Calculated properties

Task: estimate the r²SCAN, on the structure from r²SCAN+rVV10, of the electrons alone result for CuCsS [Cmcm].
Answer: refractive index in r2SCAN 2.002 and birefringence in r2SCAN 0.547